Simulation summary

rev-vdW-DF2 predicts that NiCl on Al/Ni-terminated NiAl(110) with 7.5 preadsorbed Cl atoms/nm² (surface cell area 0.94 nm²) (remark: this method missed its lab check on clean surfaces) has a formation energy relative to Ni(s), HCl(g) and H2(g) of -0.16 eV and a weakening of adsorption relative to the clean surface (positive if weaker) of 0.32 eV.

r2SCAN meta-GGA gives substitutional Cl on the Al sublattice at the Al3Sc(111)/N-terminated wurtzite AlN(000-1) coincidence interface (area per solute 1.16 nm², supercell with 4:13 surface cells, rotation angle 13.9°, in-plane strains in AlN of 3.2% and 3.2%) (remark: this method missed its lab check; an idealized interface, with no sites tried inside the AlN; the conductor would break within itself first; the fracture surfaces are metastable) a Rice-Wang change in work of separation per solute atom, solute on the Al3Sc fracture surface (negative if embrittling) of -2.04 eV and a solute effect on work of separation, ΔW_sep per unit area, solute on the Al3Sc cleavage surface of -0.28 J/m2.

r2SCAN meta-GGA gives an O atom (bonded to 3 In; 2.77 Å from the defect) at interstitial H (charge -1; as H on metal; nearest metals In at 1.9 Å, In at 2.0 Å, In at 2.8 Å, In at 3.0 Å and In at 3.3 Å) in In2O3 in the amorphous state (remark: such values missed their lab check; a learned potential made the glass; usually not the lowest form at this charge) a NQCC C_Q for ¹⁷O of 4.58 MHz and a quadrupolar asymmetry of 0.74.

HSE06 hybrid DFT predicts that a Pb-for-Hf substitution (PbHf) in monoclinic HfO2 (space group P21/c) (charge -1, spin 1/2, about C1 symmetry, nucleus: O with 2 Hf at 1.99 to 2.08 Å and 1 Pb at 2.18 Å, 2.18 Å from the atom with the most spin) (remark: this charge is never the stable one) has a PAW-sphere p spin population of the atom of 0.079 electrons.

r2SCAN meta-GGA gives Si on Ga's site next to Zn on Ga's site in wurtzite GaN (space group P63mc) (charge 0, C1 symmetry, local vibrational mode: the 2nd highest of 8, mainly a stretch of N-Si) (remark: may lie within the host's longitudinal optical band) a mode kinetic energy fraction on N at 1.79 Å from the defect's Si of 0.47, a KE(defect Si)/KE(mode) of 0.21, a mode kinetic energy fraction on N at 1.78 Å from the defect's Si of 0.05 and a polar angle θ of the displacement relative to c (defect Si) of 86 °.

rev-vdW-DF2 predicts that the band of the antisymmetric Si-C stretch of CH3 bonded to Si (mixed with the rock of CH3 bonded to Si; 2 modes per cell) at the reacting site after the step O-H* + SiMe3(NMe2) → O-SiMe3* + HNMe2 on Y2O3(111) (bixbyite, hydroxylated, 3.1 bridging OH/nm²) (cell area 1.9 nm²) (remark: such values missed their lab check in r2SCAN+rVV10; the product may have lower forms) has a mean harmonic wavenumber weighted by IR intensity of 653 cm⁻¹.

r2SCAN meta-GGA gives a Zn atom (neighbours O at 1.93, 1.96 and 2.00 Å; nearest metal Zn at 2.86 Å; 1.95 Å from the defect) at an O vacancy with one H 3.9 Å away (charge 0; as H on metal; the missing O was bonded to 1 In and 3 Zn; the metals nearest to the vacant site are In at 1.9 Å, Zn at 1.9 Å, In at 2.4 Å, In at 2.6 Å and Zn at 3.2 Å) in amorphous oxide of In and Zn in the atomic ratio 1:2 (remark: not checked against measurements; a learned potential made the glass; it may ionize in a larger cell; the isotropic part lacks core polarization; this form is never the stable one in HSE06) a ⁶⁷Zn isotropic hyperfine parameter A_iso of 212 MHz, a ⁶⁷Zn hyperfine principal value (smallest in magnitude) of 204 MHz, a principal ⁶⁷Zn HFCC (middle in magnitude) of 206 MHz and a principal value of A(⁶⁷Zn) with the largest magnitude of 227 MHz.

transition-state theory on PBEsol with r2SCAN+rVV10's prefactor predicts that a single Ge adatom on Si(111), with one F on each top Si atom (remark: the same calculation in r2SCAN+rVV10 missed its lab check on barriers; the adatom is metastable, as it's lower once it enters or rearranges the surface; an idealized termination) has a rate constant k_hop(25 °C) per path, easiest direction of 9.4e+08 s⁻¹, a rate constant k_hop(100 °C) per path, easiest direction of 4.2e+09 s⁻¹, a rate constant k_hop(250 °C) per path, easiest direction of 2.4e+10 s⁻¹ and a rate constant k_hop(400 °C) per path, easiest direction of 6.1e+10 s⁻¹.

LAK on r2SCAN geometries predicts that an O atom (bonded to 1 In, 2 Ga and 1 Zn; to 1 In, 1 Ga and 1 Zn without the defect; 3.33 Å from the defect) at interstitial H (charge +1; as a hydroxyl; nearest metals Ga at 2.6 Å, In at 2.7 Å, In at 2.7 Å, Zn at 3.2 Å and Ga at 3.2 Å) in amorphous indium gallium zinc oxide with an atomic ratio of In:Ga:Zn = 2:3:1 (remark: such values missed their lab check; a learned potential made the glass; includes a lasting rearrangement of the glass) has a NQCC C_Q for ¹⁷O of 3.10 MHz.

r2SCAN+rVV10 predicts that the reaction NH3 → NH2* + H* (dissociative adsorption) on clean W(110) (1.13 nm² surface cell) has a TS bond length of the H–N bond that is cleaved of 1.31 Å and a νi(TS), lower bound of 1300 cm⁻¹.

transition-state theory on r2SCAN+rVV10 gives the reaction NH3(g) → NH2* + H* (dissociative adsorption; NH2 goes to the In atom and H to the N atom) at two bonded surface atoms (bare In and bare N) on clean InN(11-20) (1.40 nm² cell) (remark: this method missed its lab check on barriers) a log10(rate/s⁻¹) per free site from the gas at 1 Torr, 550 °C of 4.8, a log10(rate/s⁻¹) per free site from the gas at 1 Torr, 700 °C of 4.6, a log10 of the rate coefficient in s⁻¹ for crossing the barrier out of the adsorbed state at 400 °C of 5.2, a log10 of the rate coefficient in s⁻¹ for crossing the barrier out of the adsorbed state at 550 °C of 6.7 and a log10 of the rate coefficient in s⁻¹ for crossing the barrier out of the adsorbed state at 700 °C of 7.8.

r2SCAN meta-GGA gives F_O in amorphous In-Ga-Zn-O (In:Ga:Zn = 3:1:1) (first shell of the O site before the defect is introduced: Ga at 1.83 Å, In at 2.07 and 2.20 Å) (remark: a learned potential made the glass; not checked against measurements; one site in one model) a Fermi level, counted upwards from the conduction band minimum, at which the ion takes two electrons and parts into a neutral O vacancy and a distant ion (charge +1) of 0.77 eV.

r2SCAN meta-GGA predicts that a vacancy–Mg defect pair (VC–MgC) in diamond (C) (total magnetization (μB): 2 for q = -2, 1 for q = -3) (remark: an unsure charge correction) has a mass-weighted structural difference ΔQ = (Σ mi ΔR_i²)^½ between charge states -2 and -3 of 0.14 amu^½ Å and a max. atomic displacement, -2/-3 of 0.01 Å.

RPBE//rev-vdW-DF2 predicts that N2O adsorbed on Ir(111) with a precoverage of 2.9 CH2CHCH2 nm⁻² (surface cell area 1.03 nm²) (remark: the same calculation in rev-vdW-DF2 missed its lab check on clean surfaces) has a surface binding energy of the adsorbate, Eb (negative if bound) of 0.27 eV and a weakening of adsorption relative to the clean surface (positive if weaker) of 0.01 eV.

r2SCAN on r2SCAN+rVV10 geometries gives a Cl atom (in Cl5W; bonded to W, and to Si of the surface; one of 2 alike) of reacted WCl6 (split into Cl5W (on Co and Si) and Cl (on Si)) on pristine CoSi2(111) terminated by a complete Si–Co–Si triple layer (adsorbate coverage of 0.91 per nm²) (remark: other products may be lower) a ground-state QTAIM charge of Cl of -0.67 e, a Bader charge on core-ionised Cl, counting the hole's positive charge of -0.09 e and a Bader electrons gained by the adsorbate upon core-hole creation (overestimates the charge transfer) of 0.65.

rev-vdW-DF2 gives the reaction Mo(CH2CHCH2)Cp(CO)2* → Mo(cyclo[CCHCHCHCH])(CH2CHCH2)(CO)2* + H* on Mo(321) precovered with 6.6 CO per nm² (surface cell area 1.67 nm²) (remark: this method missed its lab check on clean surfaces' barriers; the barrier may be far too high, as the path may not begin at the reactant's lowest pose; the barrier may be too low, as DFT didn't follow the whole path; any barrier to entering the layer is left out) a transition-state energy referenced to the vapor-phase reactant of -2.15 eV.

RPBE predicts that Zr/NiSi(010) (single adatom, clean surface, Pnma setting with b shortest) (remark: the same calculation in r2SCAN+rVV10 missed its lab check on barriers; the adatom is metastable, as it's lower once it enters or rearranges the surface; it may sink or react before it hops; the thin slab distorts; the surface is metastable, as it has a lower form) has a hopping diffusion barrier E_hop along the lowest-barrier direction of 1.654 eV.

HSE06 on r2SCAN geometries gives a Ga atom (bonded to 5 O; 3.15 Å from the defect) at an O vacancy with one H 2.9 Å away (charge -1; as H on metal; the missing O was bonded to 3 In and 1 Zn; the metals nearest to the vacant site are In at 1.9 Å, In at 2.1 Å, Zn at 2.2 Å, In at 2.2 Å and In at 3.6 Å) in amorphous indium gallium zinc oxide with an atomic ratio of In:Ga:Zn = 4:1:1 (remark: such values missed their lab check; a learned potential made the glass; it may ionize in a larger cell; metals trap two of the electrons, and in HSE06 such forms are almost never as stable as charge +1) a ⁷¹Ga quadrupolar coupling constant C_Q of -18.5 MHz.

transition-state theory on rev-vdW-DF2//r2SCAN+rVV10 predicts that the ligand transfer O* + BF3 → O-BF2* + F*, which hands F to a top Si atom (originally bonded to 4 O) on amorphous SiO2 with 1.4 free OH per nm² (1.45 nm² cell) (remark: not checked against measurements; one patch of a glass that a learned potential made; the site is in a strained three-membered ring; the surface is metastable, as it has a lower form) has a log10(rate/s⁻¹) per free site, from the gas at 1 Torr and 150 °C of 1.2, a log10(rate/s⁻¹) per free site, from the gas at 1 Torr and 250 °C of 1.2, a log10(rate/s⁻¹) per free site, from the gas at 1 Torr and 350 °C of 1.2, a log10 of the unimolecular rate constant in s⁻¹ at 150 °C, adsorbed state to transition state of 8.3, a log10 of the unimolecular rate constant in s⁻¹ at 250 °C, adsorbed state to transition state of 9.0 and a log10 of the unimolecular rate constant in s⁻¹ at 350 °C, adsorbed state to transition state of 9.5.

RPBE on r2SCAN geometries gives a Nb-for-Si substitution (NbSi) in Mo3Si (space group Pm-3n) (remark: not checked against measurements) a Nb impurity formation energy, referenced to bulk Nb and bulk Si of 2.08 eV.

binary-encounter-Bethe (BEB) theory on G0W0 levels//ωB97X-D3(BJ) gives gaseous TiCl2(OH) (name: dichloro(hydroxo)titanium) (remark: not checked against measurements) a total ionization cross section at an incident electron energy of 10 eV of 0.0339 Å², a total ionization cross section at an incident electron energy of 12 eV of 0.152 Å², a total ionization cross section at an incident electron energy of 15 eV of 1.89 Å², a total ionization cross section at an incident electron energy of 20 eV of 4.87 Å², a total ionization cross section at an incident electron energy of 30 eV of 8.73 Å² and a total ionization cross section at an incident electron energy of 50 eV of 11.8 Å².

r2SCAN-D4/SMD//B3LYP-D4 gives the wet-chemical oxidation of the Si-H bond in a Si(SiH3)2F-H cluster representing silicon by aqueous ClO⁻ (microsolvated by 3 additional H2O, c(etchant) = 1 mol/L, oxidation in multiple steps) (remark: this method missed its lab check; no saddle was found, so a constrained structure stands in for it) a G(TS1) − G(separated reactants) for Si–O formation at 25 °C of 36.6 kJ mol⁻¹.

harmonic transition-state theory on optB88-vdW//rev-vdW-DF2 gives the reaction Ru(CH2CHCH2)2(cod)* → Ru(CH2CHCH2)(cod)* + CH2CHCH2* on Ru(0001) precovered with 1.9 CH2CHCH2 per nm² (1.59 nm² cell, cod: 1,5-cyclooctadiene) (remark: the same calculation in rev-vdW-DF2 missed its lab check on clean surfaces' barriers; the path may rise further; a lower path may have been missed; any barrier to entering the layer is left out; only an estimate, as no saddle converged; may be too fast, as any rise to the separated fragments isn't counted) a log10 of the reactive uptake coefficient at 300 °C, excluding site blocking by the layer of 0.0.

LAK on r2SCAN geometries gives an In atom (bonded to 5 O; 3.73 Å from the defect) at an O vacancy holding two H (charge +2; as one H on metal and a hydroxyl; the missing O was bonded to 4 Zn; nearest metals Zn at 1.9 Å, Zn at 1.9 Å, Zn at 2.0 Å, Zn at 2.0 Å and Ga at 3.6 Å) in amorphous indium gallium zinc oxide with an atomic ratio of In:Ga:Zn = 5:1:6 (remark: such values missed their lab check, which had only other elements; a learned potential made the glass) a C_Q(¹¹⁵In) of -255 MHz.